Relaxed structures from a DFT study of K on Mg's site in MgZn7Se8 (F-43m)

They can include metastable forms and reference structures, such as a clean host or a free molecule. Learned potentials proposed many of the starting structures, and made any amorphous part.

A periodic cell (KMg7Se64Zn56, charge -1), relaxed in r2SCAN:
128
Lattice="-11.4043 0 11.4043 0 11.4043 11.4043 -11.4043 11.4043 0" pbc="T T T"
Mg -5.703 5.701 0.029
Se -4.278 4.275 4.278
Se -7.129 7.126 4.277
Se -9.976 9.973 4.273
Se -12.836 12.831 4.271
Mg -5.701 0.023 5.702
Mg -11.378 5.702 5.7
Zn -5.704 5.703 5.703
Mg -0.027 5.701 5.704
Zn -8.561 8.559 5.698
Zn -11.407 11.404 5.687
Mg -5.702 11.374 5.702
Zn -14.252 14.25 5.698
Se -7.129 4.275 7.129
Se -4.277 7.126 7.129
Se -12.834 9.974 7.124
Se -9.977 12.83 7.121
Se -9.938 7.163 7.165
Se -7.166 9.935 7.166
Se -15.645 12.87 7.165
Se -12.873 15.642 7.166
Zn -8.551 11.411 8.55
Zn -8.56 5.698 8.56
Zn -11.411 8.55 8.55
Zn -5.699 8.559 8.56
Zn -14.259 11.4 8.551
Zn -17.114 14.25 8.559
Zn -11.4 14.259 8.551
Zn -14.251 17.112 8.559
Se -7.164 7.162 9.938
Se -9.944 9.942 9.943
Se -12.864 12.863 9.946
Se -15.644 15.641 9.937
Se -9.975 4.269 9.976
Se -12.833 7.119 9.978
Se -15.687 9.975 9.977
Se -4.272 9.972 9.976
Se -18.541 12.832 9.975
Se -7.122 12.83 9.978
Se -9.977 15.685 9.977
Se -12.834 18.535 9.976
K -11.399 0.021 11.396
Zn -11.406 5.685 11.405
Mg -5.699 5.702 11.378
Zn -8.551 8.55 11.41
Zn -14.26 8.551 11.399
Zn -17.124 11.405 11.405
Mg -11.404 11.401 11.405
Zn -5.688 11.404 11.406
Zn -19.919 14.297 11.436
Zn -14.259 14.259 11.411
Zn -8.551 14.259 11.399
Zn -11.406 17.122 11.406
Zn -14.293 19.921 11.434
Se -12.836 4.268 12.836
Se -9.977 7.12 12.833
Se -18.539 9.972 12.834
Se -7.124 9.974 12.834
Se -15.688 12.83 12.833
Se -4.272 12.831 12.836
Se -12.833 15.684 12.834
Se -9.976 18.536 12.835
Se -15.645 7.163 12.872
Se -12.866 9.942 12.866
Se -9.946 12.863 12.864
Se -7.166 15.642 12.873
Se -18.517 15.695 12.874
Se -15.692 18.52 12.874
Se -21.148 13.065 13.068
Se -13.051 21.16 13.052
Zn -17.113 8.56 14.249
Zn -14.25 5.698 14.25
Zn -11.4 8.551 14.259
Zn -19.918 11.432 14.298
Zn -14.259 11.411 14.259
Zn -8.551 11.4 14.259
Zn -5.699 14.25 14.251
Zn -22.781 14.295 14.298
Zn -17.113 14.266 14.266
Zn -11.411 14.259 14.259
Zn -19.949 17.103 14.265
Zn -14.266 17.113 14.266
Zn -8.56 17.112 14.251
Zn -17.104 19.948 14.265
Zn -11.434 19.922 14.294
Zn -14.295 22.777 14.292
Se -12.872 7.163 15.645
Se -15.643 9.935 15.643
Se -7.165 12.869 15.646
Se -9.937 15.642 15.644
Se -9.976 9.975 15.687
Se -12.832 12.83 15.689
Se -18.516 12.872 15.697
Se -21.339 15.695 15.696
Se -15.683 15.681 15.684
Se -18.53 18.527 15.684
Se -12.873 18.52 15.693
Se -15.692 21.336 15.692
Zn -14.25 8.56 17.112
Zn -11.405 11.404 17.125
Zn -8.56 14.25 17.113
Zn -19.948 14.265 17.101
Zn -14.266 14.266 17.113
Zn -17.107 17.106 17.107
Zn -19.949 19.948 17.111
Zn -14.265 19.948 17.103
Se -12.834 9.971 18.539
Se -9.974 12.831 18.541
Se -15.697 12.872 18.516
Se -18.53 15.68 18.53
Se -12.874 15.695 18.517
Se -21.34 18.517 18.519
Se -15.683 18.527 18.531
Se -18.52 21.337 18.52
Zn -14.298 11.431 19.918
Zn -17.102 14.265 19.947
Zn -11.435 14.297 19.918
Zn -19.948 17.112 19.948
Zn -14.265 17.102 19.948
Zn -22.78 19.917 19.92
Zn -17.111 19.948 19.949
Zn -19.92 22.777 19.92
Se -13.069 13.066 21.145
Se -21.158 21.155 21.158
Se -15.697 15.695 21.339
Se -18.518 18.517 21.341
Zn -14.299 14.296 22.78
Zn -19.92 19.917 22.78

A periodic cell (KMg7Se64Zn56, charge -1), relaxed in r2SCAN:
128
Lattice="-11.4043 0 11.4043 0 11.4043 11.4043 -11.4043 11.4043 0" pbc="T T T"
Mg -5.667 5.669 0.038
Zn -2.878 0.009 2.885
Zn -5.706 2.857 2.861
Zn -8.558 5.712 2.857
Zn -2.851 5.708 2.859
Zn -5.704 8.562 2.856
Se -4.28 4.282 4.286
Se -7.13 7.135 4.289
Se -9.973 9.987 4.279
Se -12.838 12.848 4.288
Mg -5.668 0.035 5.675
Zn -8.555 2.852 5.715
Zn -2.854 2.856 5.71
Mg -11.376 5.704 5.699
Zn -5.706 5.708 5.711
Mg -0.029 5.665 5.67
Zn -14.248 8.556 5.698
Zn -8.565 8.57 5.712
Zn -11.4 11.421 5.694
Mg -5.703 11.382 5.697
Se -7.132 4.283 7.139
Se -4.279 7.134 7.136
Se -12.822 9.986 7.127
Se -9.969 12.839 7.124
Se -9.945 7.17 7.172
Se -7.165 9.95 7.172
Se -15.642 12.874 7.172
Se -12.871 15.643 7.171
Zn -11.434 2.897 8.536
Zn -14.248 5.704 8.548
Zn -19.867 11.39 8.483
Zn -5.706 2.857 8.561
Zn -8.564 5.711 8.569
Zn -2.848 5.714 8.562
Zn -11.409 8.564 8.558
Zn -5.7 8.571 8.569
Zn -14.249 11.407 8.551
Zn -8.553 11.422 8.558
Zn -11.395 14.258 8.55
Se -7.164 7.17 9.949
Se -9.943 9.953 9.948
Se -12.849 12.858 9.944
Se -15.635 15.641 9.943
Se -9.973 4.279 9.986
Se -12.824 7.129 9.982
Se -15.669 9.975 9.974
Se -4.266 9.989 9.979
Se -18.532 12.838 9.982
Se -7.116 12.84 9.974
Se -9.963 15.679 9.969
Se -12.828 18.548 9.977
Zn -14.284 2.893 11.408
Zn -11.403 5.699 11.411
Mg -5.7 5.697 11.383
Zn -19.864 8.478 11.39
Zn -14.25 8.554 11.403
Zn -8.553 8.564 11.412
Zn -17.104 11.403 11.397
Mg -11.4 11.403 11.408
Zn -5.686 11.42 11.404
Zn -19.944 14.28 11.45
Zn -14.24 14.253 11.403
Zn -8.543 14.259 11.398
Zn -11.386 17.121 11.39
Zn -14.276 19.955 11.45
Se -12.836 4.289 12.846
Se -9.972 7.129 12.832
Se -18.528 9.981 12.837
Se -7.12 9.986 12.828
Se -15.666 12.825 12.825
Se -4.282 12.849 12.845
Se -12.812 15.679 12.821
Se -9.97 18.543 12.838
Se -15.639 7.169 12.876
Se -12.852 9.942 12.862
Se -9.937 12.859 12.856
Se -7.167 15.644 12.878
Se -18.526 15.675 12.871
Se -15.677 18.528 12.867
Se -21.235 13.007 13.005
Se -13.011 21.241 13.022
Zn -11.396 14.252 14.248
Zn -14.244 17.11 14.249
Zn -11.394 8.552 14.26
Zn -14.242 11.407 14.253
Zn -8.546 11.406 14.255
Zn -19.942 11.453 14.276
Zn -22.799 14.281 14.276
Zn -17.094 14.258 14.254
Zn -19.945 17.106 14.256
Zn -17.097 19.96 14.254
Zn -11.437 19.958 14.285
Se -12.868 7.168 15.648
Se -15.634 9.942 15.644
Se -7.166 12.873 15.649
Se -9.935 15.639 15.645
Se -9.964 9.973 15.679
Se -12.811 12.823 15.679
Se -18.523 12.873 15.673
Se -21.333 15.666 15.66
Se -15.664 15.677 15.668
Se -18.515 18.525 15.668
Se -12.862 18.531 15.68
Se -15.666 21.342 15.672
Zn -14.249 8.563 17.118
Zn -11.384 11.398 17.119
Zn -19.941 14.268 17.093
Zn -14.245 14.261 17.096
Zn -17.085 17.109 17.092
Zn -19.933 19.944 17.105
Se -12.828 9.983 18.543
Se -9.969 12.835 18.548
Se -15.679 12.879 18.512
Se -18.513 15.678 18.515
Se -12.866 15.686 18.522
Se -21.331 18.479 18.475
Se -15.66 18.526 18.522
Se -18.471 21.336 18.481
Zn -14.283 11.466 19.934
Zn -17.091 14.27 19.942
Zn -19.933 17.111 19.937
Zn -22.774 19.891 19.88
Zn -17.094 19.944 19.942
Se -21 21.018 21.023
Se -13.037 13.059 21.203
Se -15.664 15.675 21.335
Se -18.468 18.477 21.336
K -22.69 22.673 22.619

A periodic cell (KMg3Se32Zn28, charge -1), relaxed in r2SCAN with forces of up to 0.10 eV/Å left:
64
Lattice="0 11.4043 0 -11.4043 0 0 0 0 11.4043" pbc="T T T"
Zn -5.684 0.003 0.007
Zn -8.606 2.798 0.024
Zn -2.89 2.933 0.002
Zn -11.403 5.721 0.007
Mg -5.746 5.662 0.019
Zn -8.475 8.515 0.003
Zn -2.898 8.506 0.077
Se -9.98 1.424 1.429
Se -4.262 1.444 1.433
Se -1.424 4.302 1.44
Se -9.959 7.139 1.434
Se -7.103 9.981 1.439
Se -7.194 4.21 1.45
Se -4.312 7.093 1.488
Se -1.701 9.702 1.773
Zn -8.605 0.021 2.807
Zn -11.383 2.8 2.807
Zn -5.727 2.841 2.839
Zn -8.562 5.675 2.84
Zn -2.892 0.012 2.929
Zn -2.853 5.707 2.883
Zn -11.39 8.512 2.928
Zn -5.699 8.552 2.882
Se -7.195 1.459 4.21
Se -9.946 4.21 4.211
Se -1.426 1.443 4.302
Se -4.299 4.269 4.268
Se -7.136 7.107 4.268
Se -1.466 7.121 4.306
Se -4.285 9.938 4.306
Se -9.962 9.979 4.302
Mg -5.743 0.027 5.658
Zn -0.002 0 5.722
Zn -8.566 2.838 5.687
Zn -2.853 2.881 5.714
Mg -11.376 5.665 5.658
Zn -5.698 5.707 5.707
Zn -8.524 8.552 5.714
Zn -2.839 8.566 5.727
Se -9.968 1.437 7.137
Se -4.311 1.492 7.098
Se -7.134 4.272 7.103
Se -1.465 4.311 7.116
Se -9.913 7.097 7.1
Se -4.268 7.137 7.13
Se -7.096 9.939 7.119
Se -1.416 9.99 7.162
Zn -8.476 0.007 8.513
Zn -2.898 0.079 8.51
Zn -11.395 2.933 8.512
Zn -11.327 8.508 8.511
Zn -5.705 2.88 8.558
Zn -8.524 5.703 8.558
Zn -2.836 5.729 8.564
Zn -5.675 8.568 8.564
Se -1.683 1.761 9.713
Se -9.653 9.727 9.722
Se -4.284 4.311 9.93
Se -7.096 7.125 9.931
Se -7.105 1.438 9.979
Se -9.965 4.302 9.979
Se -1.413 7.164 9.986
Se -4.24 9.992 9.986
K -0.333 11.089 11.108

A periodic cell (KMg7Se64Zn56, charge -1), relaxed in r2SCAN:
128
Lattice="-11.4043 0 11.4043 0 11.4043 11.4043 -11.4043 11.4043 0" pbc="T T T"
Mg -5.69 5.713 0.039
Zn -5.685 2.86 2.853
Zn -8.545 5.72 2.852
Zn -11.405 8.502 2.929
Zn -14.304 11.4 2.928
Se -4.264 4.29 4.288
Se -7.114 7.139 4.287
Se -9.967 9.976 4.287
Se -12.831 12.841 4.287
Mg -5.692 0.04 5.714
Zn -8.545 2.858 5.712
Mg -11.36 5.71 5.713
Zn -5.688 5.718 5.714
Mg -0.004 5.665 5.666
Zn -8.542 8.575 5.71
Zn -11.405 11.405 5.696
Mg -5.738 11.397 5.664
Zn -14.236 14.269 5.71
Se -7.114 4.289 7.137
Se -4.259 7.144 7.143
Se -12.832 9.976 7.129
Se -9.973 12.834 7.13
Se -9.922 7.175 7.174
Se -7.145 9.949 7.179
Se -15.633 12.886 7.174
Se -12.859 15.663 7.18
Zn -11.404 2.932 8.502
Zn -19.88 11.402 8.504
Zn -8.541 5.714 8.572
Zn -11.403 8.559 8.556
Zn -5.668 8.582 8.579
Zn -14.25 11.408 8.556
Zn -8.539 11.421 8.557
Zn -17.097 14.269 8.572
Zn -11.39 14.27 8.559
Zn -14.228 17.143 8.579
Se -9.934 9.952 9.95
Se -15.627 15.663 9.949
Se -9.965 4.288 9.977
Se -12.83 7.129 9.976
Se -7.142 7.179 9.951
Se -15.678 9.977 9.975
Se -4.235 9.996 9.997
Se -18.52 12.841 9.977
Se -7.109 12.84 9.986
Se -12.854 12.872 9.952
Se -9.967 15.697 9.985
Se -12.81 18.574 9.997
K -0.294 11.126 11.133
Zn -14.298 2.931 11.394
Zn -11.404 5.698 11.403
Mg -5.74 5.661 11.398
Zn -19.88 8.512 11.394
Zn -14.25 8.56 11.404
Zn -8.539 8.562 11.417
Zn -17.111 11.406 11.402
Mg -11.395 11.41 11.411
Zn -5.671 11.417 11.415
Zn -20.001 14.213 11.439
Zn -14.248 14.27 11.417
Zn -8.541 14.269 11.405
Zn -11.393 17.137 11.413
Zn -14.301 19.915 11.485
Se -12.83 4.288 12.841
Se -9.973 7.133 12.833
Se -18.52 9.977 12.839
Se -7.111 9.986 12.84
Se -21.376 12.84 12.835
Se -15.676 12.834 12.833
Se -4.257 12.846 12.845
Se -12.822 15.697 12.84
Se -9.96 18.547 12.842
Se -15.632 7.176 12.884
Se -12.857 9.952 12.873
Se -9.935 12.873 12.871
Se -18.586 15.627 12.859
Se -7.155 15.653 12.879
Se -15.719 18.493 12.878
Se -13.094 21.114 13.17
Zn -20.002 11.443 14.21
Zn -22.772 14.214 14.211
Zn -14.234 5.715 14.265
Zn -17.097 8.576 14.263
Zn -11.39 8.562 14.267
Zn -14.248 11.421 14.267
Zn -8.541 11.409 14.265
Zn -17.126 14.255 14.252
Zn -11.402 14.27 14.265
Zn -19.96 17.09 14.251
Zn -14.265 17.113 14.274
Zn -17.103 19.948 14.274
Se -18.583 12.857 15.629
Se -7.152 12.882 15.65
Se -21.353 15.63 15.628
Se -9.923 15.654 15.648
Se -12.855 7.179 15.664
Se -15.628 9.95 15.662
Se -9.966 9.986 15.695
Se -12.82 12.841 15.697
Se -15.696 15.671 15.672
Se -18.54 18.515 15.673
Se -12.87 18.504 15.709
Se -15.706 21.339 15.708
Zn -14.227 8.582 17.138
Zn -11.392 11.417 17.135
Zn -19.958 14.255 17.085
Zn -14.265 14.277 17.11
Zn -17.109 17.104 17.101
Zn -19.938 19.949 17.108
Zn -14.263 19.949 17.102
Se -9.958 12.846 18.544
Se -15.717 12.88 18.493
Se -18.538 15.673 18.516
Se -12.873 15.707 18.506
Se -21.335 18.5 18.497
Se -15.684 18.527 18.526
Se -18.507 21.339 18.509
Se -12.81 9.996 18.571
Zn -14.297 11.487 19.913
Zn -17.101 14.277 19.946
Zn -19.937 17.114 19.946
Zn -14.262 17.108 19.946
Zn -22.727 19.923 19.917
Zn -17.106 19.951 19.947
Se -13.087 13.165 21.116
Se -21.056 21.135 21.129
Se -15.703 15.709 21.338
Se -18.504 18.509 21.339

A periodic cell (KMg3Se32Zn28, charge -1), relaxed in r2SCAN with forces of up to 0.17 eV/Å left:
64
Lattice="0 11.4043 0 -11.4043 0 0 0 0 11.4043" pbc="T T T"
Mg -5.689 5.676 0.014
Zn -8.498 8.503 -0.001
Zn -2.883 8.538 0.041
Zn -8.561 2.867 0.051
Se -4.285 1.438 1.429
Se -1.429 4.286 1.431
Se -9.986 7.142 1.426
Se -7.141 9.99 1.434
Se -7.145 4.278 1.471
Se -4.286 7.132 1.474
Se -9.871 1.553 1.564
Se -1.624 9.802 1.639
Zn -8.563 5.72 2.848
Zn -8.557 0.042 2.876
Zn -2.879 0 2.884
Zn -11.385 2.864 2.864
Zn -5.714 2.86 2.851
Zn -2.855 5.715 2.851
Zn -0.031 8.535 2.893
Zn -5.707 8.569 2.852
Se -1.431 1.444 4.285
Se -7.148 1.482 4.273
Se -9.934 4.263 4.252
Se -4.28 4.282 4.268
Se -7.127 7.136 4.264
Se -1.483 7.137 4.284
Se -4.266 9.937 4.269
Se -9.971 9.981 4.284
Mg -5.689 0.021 5.667
Zn -0.004 0.004 5.707
Zn -8.567 2.863 5.712
Zn -2.862 2.866 5.712
Zn -5.711 5.703 5.689
Mg -0.007 5.679 5.666
Zn -8.539 8.553 5.715
Zn -2.862 8.564 5.719
Se -9.984 1.44 7.136
Se -4.29 1.479 7.125
Se -7.127 4.28 7.124
Se -1.472 4.291 7.124
Se -9.928 7.086 7.089
Se -4.282 7.129 7.125
Se -7.091 9.95 7.095
Se -1.43 9.987 7.144
Zn -8.489 0.013 8.5
Zn -2.891 0.04 8.534
Zn -0.035 2.89 8.536
Zn -11.375 8.495 8.487
Zn -5.71 2.865 8.561
Zn -8.543 5.707 8.563
Zn -2.857 5.717 8.555
Zn -5.708 8.557 8.554
Se -9.628 9.654 9.64
Se -1.623 1.628 9.802
Se -4.269 4.277 9.934
Se -7.094 7.102 9.944
Se -7.137 1.449 9.985
Se -9.973 4.28 9.98
Se -1.431 7.151 9.971
Se -4.276 9.98 9.977
K -11.349 11.239 11.225
Zn -5.713 0 11.4
Zn -2.88 2.881 11.398
Zn -0.009 5.712 11.394

A periodic cell (KMg3Se32Zn28, charge +1), relaxed in HSE06:
64
Lattice="0 11.4043 0 -11.4043 0 0 0 0 11.4043" pbc="T T T"
Zn -0.021 5.699 0
Zn -8.381 8.236 0.02
Zn -8.616 2.923 0.095
Mg -5.545 5.66 0.068
Zn -2.865 8.687 0.116
Se -7.29 10.032 1.319
Se -1.339 10.104 1.315
Se -4.322 1.455 1.39
Se -1.471 4.334 1.43
Se -10.033 7.163 1.403
Se -7.151 4.324 1.458
Se -4.244 7.242 1.497
Se -9.987 1.708 1.647
Zn -2.775 0.045 2.718
Zn -5.706 2.9 2.831
Zn -8.593 5.737 2.839
Zn -5.786 8.643 2.76
Zn -0.083 8.687 2.786
Zn -8.624 0.153 2.867
Zn -2.848 5.772 2.871
Zn -0.058 3.044 2.985
Se -4.259 10.021 4.078
Se -7.115 7.159 4.208
Se -1.437 7.255 4.245
Se -7.157 1.53 4.25
Se -1.465 1.492 4.275
Se -4.271 4.325 4.257
Se -9.987 10.033 4.257
Se -9.981 4.467 4.402
Zn -8.382 8.727 5.53
Mg -5.543 0.146 5.577
Zn -2.978 8.603 5.575
Zn -0.02 0.057 5.651
Zn -8.596 2.901 5.677
Zn -2.845 2.935 5.707
Zn -5.709 5.727 5.663
Mg -0.062 5.917 5.846
Se -6.924 9.998 7.003
Se -1.631 10.119 7.003
Se -10.027 1.466 7.103
Se -7.122 4.281 7.09
Se -4.275 7.141 7.072
Se -4.252 1.57 7.171
Se -1.435 4.315 7.184
Se -9.601 7.387 7.311
Zn -8.378 0.069 8.175
Zn -2.98 5.637 8.534
Zn -5.586 8.602 8.531
Zn -2.882 0.181 8.619
Zn -5.796 2.827 8.576
Zn -0.083 2.855 8.621
Zn -0.722 8.683 8.626
Zn -8.392 5.597 8.665
Se -9.755 9.065 8.985
Se -6.936 7.085 9.925
Se -7.287 1.382 9.966
Se -1.357 1.389 10.025
Se -4.266 4.148 9.952
Se -9.985 4.316 9.972
Se -4.267 10.047 9.981
Se -1.629 7.055 10.053
K -10.377 11.102 11.009
Zn -5.745 0.027 11.373
Zn -2.787 2.783 11.384

A periodic cell (KMg3Se32Zn28, charge -1), relaxed in HSE06:
64
Lattice="0 11.4043 0 -11.4043 0 0 0 0 11.4043" pbc="T T T"
Zn -8.541 2.867 0.012
Zn -2.919 8.493 0.017
K -0.179 11.236 0.057
Se -4.268 1.443 1.42
Se -1.424 4.285 1.425
Se -9.968 7.142 1.42
Se -7.121 9.984 1.425
Se -7.146 4.264 1.465
Se -4.315 7.093 1.47
Se -9.831 1.573 1.554
Se -1.774 9.638 1.782
Zn -5.698 2.859 2.845
Zn -8.552 5.713 2.845
Zn -8.535 0.035 2.854
Zn -2.914 0.006 2.918
Zn -11.369 2.87 2.853
Zn -2.851 5.705 2.854
Zn -0.001 8.496 2.916
Zn -5.701 8.556 2.856
Se -1.422 1.444 4.27
Se -7.137 1.478 4.258
Se -9.93 4.272 4.258
Se -4.278 4.281 4.274
Se -7.129 7.132 4.274
Se -1.467 7.099 4.308
Se -4.31 9.942 4.31
Se -9.967 9.986 4.27
Mg -5.729 0.022 5.708
Zn -0.001 0.004 5.698
Zn -8.552 2.857 5.697
Zn -2.848 2.863 5.699
Mg -11.388 5.68 5.707
Zn -5.704 5.707 5.7
Zn -8.549 8.56 5.7
Zn -2.85 8.557 5.701
Se -9.971 1.439 7.119
Se -4.282 1.481 7.117
Se -7.127 4.283 7.12
Se -1.469 4.284 7.129
Se -9.93 7.128 7.119
Se -4.275 7.135 7.123
Se -7.128 9.942 7.129
Se -1.424 9.985 7.126
Zn -8.517 0.003 8.522
Zn -2.878 0.04 8.515
Zn -5.702 2.862 8.548
Zn -0.005 2.892 8.52
Zn -2.848 5.719 8.55
Zn -11.368 8.536 8.519
Zn -5.694 8.562 8.549
Zn -8.55 5.707 8.55
Se -1.614 1.644 9.77
Se -9.765 9.8 9.775
Se -4.278 4.292 9.926
Se -7.12 7.133 9.926
Se -7.118 1.44 9.971
Se -9.971 4.289 9.971
Se -1.422 7.147 9.97
Se -4.265 9.987 9.969
Zn -5.699 0.005 11.402
Zn -2.876 2.897 11.374
Mg -5.73 5.682 11.395
Zn -0.002 5.71 11.401
Zn -8.512 8.535 11.376

A periodic cell (KMg3Se32Zn28, net moment 1 μB), relaxed in HSE06 with forces of up to 0.13 eV/Å left:
64
Lattice="0 11.4043 0 -11.4043 0 0 0 0 11.4043" pbc="T T T"
Zn -5.712 0.011 0.017
Zn -2.919 2.907 0.048
Mg -5.709 5.703 0.035
Zn -0.023 5.701 0.019
Zn -8.597 2.861 0.075
Zn -8.441 8.43 0.12
Zn -2.878 8.585 0.085
Se -4.317 1.449 1.459
Se -9.949 1.52 1.531
Se -7.169 4.278 1.471
Se -1.453 4.306 1.459
Se -10.013 7.138 1.46
Se -4.288 7.156 1.479
Se -7.144 10.006 1.459
Se -1.543 9.934 1.55
Zn -2.874 0.016 2.879
Zn -8.603 0.06 2.876
Zn -5.738 2.875 2.875
Zn -0.022 2.855 2.87
Zn -8.578 5.702 2.872
Zn -2.88 5.725 2.879
Zn -5.706 8.572 2.877
Zn -0.074 8.587 2.882
Se -1.45 1.448 4.313
Se -7.176 1.478 4.273
Se -9.957 4.25 4.266
Se -4.296 4.291 4.291
Se -7.131 7.128 4.272
Se -1.485 7.164 4.283
Se -9.998 9.992 4.289
Se -4.261 9.955 4.276
Mg -5.688 0.042 5.666
Zn -0.019 0.008 5.714
Zn -8.583 2.852 5.725
Zn -2.875 2.875 5.727
Zn -5.717 5.71 5.714
Mg -0.034 5.684 5.666
Zn -8.558 8.559 5.66
Zn -2.859 8.577 5.729
Se -4.293 1.482 7.149
Se -7.134 4.269 7.129
Se -1.479 4.292 7.149
Se -9.914 7.09 7.089
Se -4.273 7.131 7.13
Se -7.091 9.921 7.085
Se -10.008 1.433 7.168
Se -1.434 10.005 7.176
Zn -8.425 0.055 8.437
Zn -0.055 8.414 8.442
Zn -2.905 0.064 8.58
Zn -5.723 2.86 8.576
Zn -0.066 2.896 8.577
Zn -8.571 5.648 8.557
Zn -2.863 5.718 8.575
Zn -5.659 8.566 8.552
Se -9.455 9.46 9.509
Se -1.633 1.631 9.885
Se -4.294 4.292 9.95
Se -7.124 7.12 9.902
Se -7.155 1.441 10.006
Se -9.997 4.282 10.001
Se -1.445 7.153 10.01
Se -4.285 9.99 10
K -11.176 11.15 10.991

A periodic cell (KMg3Se32Zn28, charge +3), relaxed in HSE06:
64
Lattice="0 11.4043 0 -11.4043 0 0 0 0 11.4043" pbc="T T T"
Zn -5.566 0.026 0.005
Zn -11.283 5.696 0.013
Zn -8.324 8.678 0.041
Se -9.869 0.783 0.793
Se -9.763 7.116 1.339
Se -4.09 1.376 1.442
Se -7.222 4.061 1.417
Se -1.429 4.338 1.362
Se -4.516 6.971 1.481
Se -6.873 9.967 1.468
Se -1.727 9.03 2.418
Zn -3.018 5.576 2.75
Zn -8.416 11.39 2.663
Zn -5.641 2.791 2.801
Zn -8.43 5.647 2.799
Zn -10.79 8.663 2.784
Zn -5.708 8.495 2.981
Zn -0.338 3.132 3.088
Zn -3.003 11.402 3.155
Se -7.244 1.524 4.134
Se -1.801 7.366 4.097
Se -9.947 4.278 4.166
Se -1.376 1.379 4.318
Se -4.301 4.236 4.28
Se -7.154 7.089 4.331
Se -9.76 10.097 4.327
Se -4.453 9.995 4.427
Mg -11.286 5.888 5.548
Zn -11.272 0.032 5.744
Zn -8.561 2.886 5.682
Zn -2.817 2.894 5.708
Zn -5.694 5.695 5.719
Mg -5.911 0.145 5.764
Zn -8.435 8.614 5.766
Zn -3.031 8.713 5.876
Se -1.407 4.454 6.968
Se -9.93 1.497 7.149
Se -4.258 1.521 7.08
Se -7.147 4.312 7.109
Se -1.427 10.094 7.115
Se -4.288 7.128 7.174
Se -9.936 7.254 7.169
Se -7.177 10.008 7.293
Zn -0.323 8.35 8.287
Zn -0.008 3.016 8.42
Zn -2.831 0.219 8.53
Zn -5.598 2.986 8.482
Zn -2.812 5.704 8.529
Zn -8.425 0.218 8.62
Zn -8.565 5.708 8.553
Zn -5.656 8.604 8.579
Se -1.382 1.636 9.811
Se -6.873 1.512 9.947
Se -4.206 4.332 9.947
Se -7.19 7.233 9.886
Se -9.949 4.273 9.959
Se -4.147 9.995 9.985
Se -1.39 7.139 10.058
Se -9.668 10.525 10.478
Zn -8.535 2.704 11.258
Zn -2.805 2.848 11.296
Mg -5.922 5.577 11.301
Zn -3.25 8.13 11.277
K -1.161 10.565 11.358

A periodic cell (KMg3Se32Zn28, net moment 1 μB), relaxed in HSE06 with forces of up to 0.15 eV/Å left:
64
Lattice="0 11.4043 0 -11.4043 0 0 0 0 11.4043" pbc="T T T"
Zn -5.711 -0.001 0.03
Zn -0.006 5.701 0.031
Zn -8.609 2.802 0.091
Mg -5.71 5.699 0.071
Zn -2.82 8.591 0.108
Zn -2.968 2.963 0.158
Zn -8.446 8.442 0.157
Se -10.031 1.377 1.407
Se -4.304 1.421 1.493
Se -7.173 4.237 1.472
Se -1.423 4.298 1.493
Se -9.988 7.106 1.492
Se -4.253 7.157 1.482
Se -7.112 9.987 1.494
Se -1.42 9.989 1.473
Zn -8.635 0.036 2.836
Zn -11.371 2.775 2.835
Zn -5.741 2.853 2.897
Zn -8.557 5.668 2.896
Zn -2.855 5.733 2.903
Zn -5.675 8.555 2.903
Zn -0.037 8.6 2.865
Zn -2.809 11.37 2.865
Se -1.425 1.426 4.306
Se -7.214 1.458 4.256
Se -9.952 4.197 4.256
Se -4.289 4.286 4.288
Se -7.124 7.121 4.287
Se -1.461 7.192 4.282
Se -4.217 9.948 4.283
Se -9.985 9.985 4.308
Mg -5.716 0.011 5.622
Mg -11.399 5.695 5.622
Zn -0.008 0 5.732
Zn -8.582 2.828 5.748
Zn -2.858 2.867 5.697
Zn -5.707 5.704 5.723
Zn -8.543 8.552 5.697
Zn -2.83 8.578 5.763
Se -4.333 1.492 7.089
Se -7.139 4.271 7.132
Se -1.484 4.334 7.1
Se -9.918 7.078 7.09
Se -4.273 7.138 7.14
Se -7.078 9.926 7.1
Se -10 1.409 7.213
Se -1.404 10.005 7.227
Zn -2.987 0.042 8.511
Zn -0.025 2.975 8.512
Zn -11.366 8.424 8.513
Zn -8.435 11.386 8.513
Zn -5.739 2.851 8.568
Zn -8.56 5.67 8.569
Zn -2.849 5.739 8.575
Zn -5.672 8.561 8.575
Se -1.88 1.893 9.687
Se -9.52 9.534 9.689
Se -4.302 4.302 9.935
Se -7.108 7.106 9.936
Se -7.136 1.431 10.012
Se -9.981 4.274 10.011
Se -1.423 7.145 10.018
Se -4.265 9.987 10.016
K -0.07 11.335 10.637
